We ran rev-vdW-DF2 on r2SCAN+rVV10 geometries on one Ne atom in amorphous sp²-bonded BN (at one cell's lowest site, centred 3.01 Å from the nearest atom of the undisturbed glass, closest contact Ne to B 3.07 Å) (remark: not checked against measurements; the glass is a bond-switching model; bonds of the glass change; counted from a lower form of the glass) and found that its dissolution energy (referenced to the free gas, negative if favorable) is -0.13 eV.
When the reaction Si-CH3 + HCl → Si-Cl + CH4 of one molecule with one Si-CH3 bond in a-SiC:H (42 at.% H, Si$_{40}$C$_{44}$H$_{60}$) (at one 1.89 Å bond picked for a low product, with the attacked Si bonded to 4 C, and the leaving C to 3 H and 1 Si at angles of 104°, 109° and 122° to the bond) is calculated with r2SCAN on r2SCAN+rVV10 geometries (remark: barely checked against measurements; the glass is a bond-switching model; probably about 0.2 eV too low, to judge by coupled cluster on molecules; the highest of 2 saddles), the transition-state energy relative to the gas-phase molecule and pristine glass is 1.60 eV and the E$_{a}$ (from the molecule's lowest state next to the bond) is 1.66 eV.
We ran RPA+rSE@PBEsol//r2SCAN+rVV10 on EtSH adsorbed on chlorinated monoclinic HfO2(-111), with 2.3 terminal Cl and 6.9 bridging Cl per nm² (coverage 0.76 per nm², intact) (remark: not checked against measurements) and found that its adsorption energy, defined as E(adsorbate/surface) − E(surface) − E(free adsorbate) is -0.43 eV.
We ran B2GP-PLYP-D3(BJ)//ωB97X-D3(BJ) on the gas-phase DI channel e⁻ + CHCl → 2e⁻ + CCl⁺ + H (remark: this method's mean absolute error is over its lab check's limit; a ground state's spin is unsure) and found that its minimum energy thermochemically required for the reaction at 0 K is 12.14 eV.
When an O atom (neighbours In at 2.01 Å (which has 4 O), In at 2.09 Å (5 O), In at 2.12 Å (5 O)) in amorphous In-Ga-Zn oxide (In:Ga:Zn = 2:1:1) (defect-free, quenched sample 1, 1 eV broadening, energy scale calibrated to ZnO's measured peak) is calculated with LAK with a full core hole on r2SCAN geometries (remark: such values missed their lab check; a learned potential made the glass), the rising-edge energy at 0.25 Mb in the O K-edge absorption spectrum is 531.16 eV, the O K-edge XAS centroid (528–548 eV) is 538.17 eV, the oxygen K-edge absorption peak energy (1st of 3 peaks) is 532.5 eV, the O K-edge XAS peak position (peak 2 of 3) is 536.0 eV and the energy position of peak 3 of 3 in the O K-edge absorption spectrum is 537.8 eV.
When interstitial In diffusion in periclase (MgO) (path: the lowest for long-range travel, charge +1) is calculated with HSE (remark: not checked against measurements), the migration energy is 1.17 eV.
We ran r²SCAN on Sn substituting for Cu at the (101)[010] symmetric tilt grain boundary in θ-CuAl2 (substituting for Cu on the boundary plane, one solute atom per 0.92 nm²) (remark: not checked against measurements; a lower structure of the clean boundary exists) and found that its E$_{seg}$ relative to a substitutional site in bulk CuAl$_{2}$ (negative if bound) is -0.45 eV.
We ran ωB97M(2)//PBE0-D3(BJ) on the gas-phase reaction Sb(NEtMe)3 → Sb(NHMe)(NEtMe)2 + C2H4 (remark: not checked against measurements) and found that its one-step enthalpic barrier at 298 K is 261.3 kJ mol⁻¹.
We ran rev-vdW-DF2 on CH$_{3}$NC(CH$_{3}$)NCH$_{2}$ on Ni-terminated delta-Ni$_{2}$Si(100) (axes b < a < c) and found that its ΔE$_{ZPE}$,ads is 0.07 eV, its adsorbate net charge from Bader charge analysis is -0.86 e, its work function change upon adsorption at one adsorbate per 1.05 nm² is -1.03 eV and its highest harmonic wavenumber of the adsorbate is 3056 cm-1.
We ran HSE on a Fe$_{\mathrm{C}}$ center in 3C-SiC (No. 216) (remark: this method missed its lab check) and found that its most positive stable charge state is 3 e and its lowest thermodynamically stable charge state is 0.00 e.
We ran PBE0-D3(BJ)//ωB97X-D3(BJ) on the gas-phase dissociative electron attachment e⁻ + InMe2(Me-amd) → InMe(Me-amd) + CH3⁻ (Me-amd: N,N'-dimethylacetamidinato) (remark: not checked against measurements) and found that its minimum energy thermochemically required for the reaction at 0 K is 2.76 eV.
We ran r²SCAN on interstitial C at the metastable form of the coincidence interface of C54 TiSi2(001) with N-terminated wurtzite AlN(000-1) (a single solute atom per 0.79 nm², 4:9 in-plane cell ratio, misoriented by 0.1°, AlN strained 2.5%/1.9%, shortest axis taken as a and longest as c) (remark: not checked against measurements; an idealized interface, with no sites tried inside the AlN; the clean interface may be only metastable) and found that its interstitial segregation energy from bulk TiSi$_{2}$ at the lowest-energy segregation site (negative if exothermic) is -2.05 eV.
When polar o-HfO$_{2}$ co-doped on the cation sublattice with Y (6.25%) and Ta (6.25%) (film orientation (001), biaxial strain -2%, alloy model: one Hf$_{28}$Y$_{2}$Ta$_{2}$O$_{64}$ SQS, domain state: single, tensor axes: 1 = long axis, 3 = P direction from the fluorite reference) is calculated with r2SCAN+rVV10 (remark: not checked against measurements), the second-order elastic constant C44 is 99 GPa, the second-order elastic constant C55 is 108 GPa and the second-order elastic constant C66 is 156 GPa.
When an O atom (bonded to 1 Ga and 3 Zn; 3.75 Å from the defect) at interstitial H (charge -1; as H on metal; nearest metals Ga at 1.6 Å, Ga at 2.0 Å, Zn at 2.6 Å, Zn at 3.1 Å and In at 3.3 Å) in amorphous multicomponent oxide with In, Ga and Zn cations in a mole ratio of 2:1:3 is calculated with LAK on r2SCAN geometries (remark: such values missed their lab check; a learned potential made the glass; usually not the lowest form at this charge), the ¹⁷O quadrupolar coupling constant C_Q is -2.39 MHz.
When the reaction [C2H3O2]* + MoO2Cl2 → Cl* + [C2H3O2]MoO2Cl* at a full inhibitor layer of acetic acid (bound by AcOH + OH* → C2H3O2* + H2O; 3.9 per nm²) on amorphous Ta2O5 with 4.7 OH per nm² (1.27 nm² cell) is calculated with optB88-vdW//r2SCAN+rVV10 (remark: not checked against measurements; in the adsorbed product the ligand only bridges to the surface; one patch of a glass that a learned potential made; the reference layer relaxed to a lower form; the slab has a lower form), the ΔE$_{r}$ for forming the adsorbed products from the non-interacting reactants is -0.77 eV.
We ran r²SCAN on a Zn atom (neighbours O at 1.92, 1.95, 2.01 and 2.07 Å; nearest metal Zn at 2.73 Å; 4.29 Å from the defect) at interstitial H (charge 0; as H on metal; nearest metals Zn at 1.7 Å, Zn at 1.8 Å, Ga at 3.2 Å, Ga at 3.3 Å and Ga at 3.3 Å) in non-crystalline Ga-Zn oxide of metal composition Ga:Zn = 1:1 (remark: a learned potential made the glass; the structure isn't a minimum in HSE06; this form is never the stable one in HSE06) and found that its site-projected s spin magnetisation (PAW sphere) is -0.002 electrons, its p-projected spin density integrated over the atomic PAW sphere is 0.000 electrons and its d component of the site-projected spin magnetisation (PAW sphere) is 0.005 electrons.